Calculated properties

AsH₃ adsorbed on 4H-SiC(0001) with monolayer H termination of the top Si atoms, coverage 1.02 × 10¹⁴ cm⁻², molecular state by r2SCAN+rVV10 (remark: not checked against measurements) -> adsorption energy (negative if bound) -0.13 eV
fcc iridium, vacancy-mediated Ir self-diffusion, path: a nearest-neighbour hop by r²SCAN (remark: the same calculation in PBEsol missed its lab check) -> minimum eigenvalue of ΔPij = Pij(saddle) − ⟨Pij(ground state)⟩, averaged over orientations, P being the elastic dipole tensor (positive for expansion) -1.8 eV, ΔP2 (ΔP1 ≤ ΔP2 ≤ ΔP3), principal values of the saddle-point elastic dipole minus the orientation-averaged ground-state dipole, positive = expansive 6.2 eV, largest principal value of the saddle-point elastic dipole tensor relative to the orientationally averaged ground-state dipole tensor (positive for lattice expansion) 20.7 eV
OH-terminated amorphous SiO₂ (4.1 OH nm⁻²), WCl5 adsorbed on a full inhibitor layer of acetic acid (bound by AcOH + OH* → C2H3O2* + H2O; 3.4 per nm²), in-plane cell area 1.45 nm² by r2SCAN+rVV10 (remark: one patch of a glass that a learned potential made; the slab has a lower form) -> d(W_mol···O_inh), shortest 2.07 Å, height of the precursor's W relative to the undisturbed layer's topmost non-H atom 0.2 Å, net QTAIM (Bader) charge of the adsorbed species -0.10 e
HZO (HfZrO₄) (Pc, no. 7), F-H pair (F_O–Hᵢ), ordered alloy, lowest-energy configuration for each charge state by HSE06 (remark: the pair may not be bound; not checked against measurements) -> change in defect formation energy at -1.5% volumetric strain under hydrostatic deformation, charge state +2, Fermi level at the VBM 58 meV, change in defect formation energy at +1.5% volumetric strain under hydrostatic deformation, charge state +2, Fermi level at the VBM -72 meV, ΔE_form (-2% biaxial strain, (001) plane, q = +2, EF at VBM) 116 meV, ΔE_form (+2% biaxial strain, (001) plane, q = +2, EF at VBM) -140 meV, ΔE^f (q = +2, EF = Ev, σ ∥ [100], ε = -1%) 65 meV, ΔE^f (q = +2, EF = Ev, σ ∥ [100], ε = +1%) -62 meV
a-InGaZnO₄, Ga atom (bonded to 4 O; 3.56 Å from the defect) at interstitial H (charge -1; as H on metal; nearest metals Zn at 1.7 Å, Zn at 1.7 Å, In at 2.6 Å, Ga at 3.3 Å and Zn at 3.3 Å) by r²SCAN (remark: not checked against measurements; a learned potential made the glass; usually not the lowest form at this charge; without the cell's charged background, about 0.2 eV higher per unit of positive charge; with the core hole its sign may differ) -> Ga 1s binding energy shift without final-state effects, relative to the Ga average in the defect-free film -0.35 eV, initial-state chemical shift of the Ga 1s XPS binding energy from the same atom's defect-free value -0.04 eV
interstitial N at the coincidence interface of Al3Sc(111) with O-terminated α-quartz SiO2(0001), one solute atom per 0.87 nm², matched at 3:4 surface cells, rotated by 30°, SiO2 strained by 1.7% and 1.7% by RPBE (remark: not checked against measurements; an idealized interface, with no sites tried inside the SiO2; the partner has distorted; a lower structure may exist) -> energy of the solute at its most stable segregation site minus that at an interstitial site in bulk Al₃Sc -1.70 eV
Cu in the symmetric tilt Σ3(111)/[11̄0] GB of fcc Rh, A = 0.75 nm² per solute by RPBE (remark: the same calculation in r2SCAN missed its lab check) -> segregation energy at the most stable site, relative to a substitutional site in bulk Rh (negative = favorable segregation) -0.09 eV
clean Si₀.₅Ge₀.₅(100)-p(2×2) with buckled dimers, C atom (bonded to 2 O and C) of intact adsorbed acetic acid, adsorption density 0.82 nm⁻² by HSE06 ΔSCF on r2SCAN+rVV10 geometries (remark: one random arrangement of the alloy; less sure, as electrons probably drifted into a level that the hole pulls down) -> C 1s binding energy (referenced to the vacuum level of the adsorbate-free surface, calibrated to one measured line) 293.89 eV
the reaction SiBrCl* → SiCl* + Br* on Si-terminated C49-TiSi2(021) (axes a < c < b) by r2SCAN+rVV10//rev-vdW-DF2 (remark: not checked against measurements) -> reaction energy E_rxn, non-interacting separate adsorbates -0.81 eV
bare rutile TiO2(110), etch step CH3Cl(g) → CH3 (on 1 O) + Cl (on 1 Ti) (CH3Cl breaking its C-Cl bond), 1.15 nm² cell by rev-vdW-DF2//r2SCAN+rVV10 (remark: not checked against measurements; sensitive to the slab's thickness) -> forward activation barrier starting from the adsorbed reactant 1.67 eV, ETS relative to the separated reactants 1.07 eV, reverse activation barrier, Ea,rev 2.28 eV, max_(i<j) (Ej − Ei) along the reaction path 1.67 eV
MoCl₅ + HI → MoCl₄I + HCl (gas-phase protonolysis) by PBE0-D3(BJ)//ωB97X-D3(BJ) (remark: the same calculation in ωB97M-V missed its lab check on activation energies) -> activation enthalpy at 298 K relative to the separated reactants on the doublet surface 8.1 kJ/mol
zinc blende Al0.67Sc0.33N with Ti on 12.5% of the cation sites and compensating vacancies on 4.17% of the cation sites, stress-free, one quasi-random Al24Sc16Ti6N48 cell by r²SCAN (remark: not checked against measurements) -> a lattice parameter 4.581 Å
rhodium lead selenide Rh₃Pb₂Se₂ (R3̄m, no. 166), r2SCAN-relaxed structure by PBEsol -> average Fermi velocity 3.61 ×10⁵ m/s
wurtzite AlN co-doped with Mg (16.7% of cation sites) and Ta (8.33% of cation sites), zero pressure, single Al₃₆Mg₈Ta₄N₄₈ SQS realization, uniform (no nucleation or domain walls) switching through the layered hexagonal structure by HSE06 on r2SCAN+rVV10 geometries (remark: not checked against measurements) -> energy barrier for polarization reversal 133.9 meV per formula unit
cesium silver gold chloride Cs₂AgAuCl₆ (Fm3̄m, no. 225), r2SCAN-relaxed structure by PBEsol (remark: without dispersion, so weakly bound layers or chains may lie too far apart) -> product of bulk resistivity and electron mean free path, ρ₀λ, for constant mean free path 37.3 ×10⁻¹⁶ Ω m²
a-In–Ga–Zn–O with cation ratio In:Ga:Zn = 3:1:2, O atom (bonded to 2 In and 2 Zn; 3.65 Å from the defect) at an O vacancy (charge +2; the missing O was bonded to 3 In and 1 Zn; nearest metals In at 2.4 Å, In at 2.5 Å, In at 2.6 Å, Zn at 2.8 Å and In at 3.5 Å) by LAK on r2SCAN geometries (remark: such values missed their lab check; a learned potential made the glass) -> ¹⁷O QCC (C_Q) -2.32 MHz